DFT results

According to r²SCAN, a neutral nitrogen vacancy (VN) in Y₂Zr₂N₃ [C2/m] (N-rich limit) has a defect formation energy of 4.1 eV.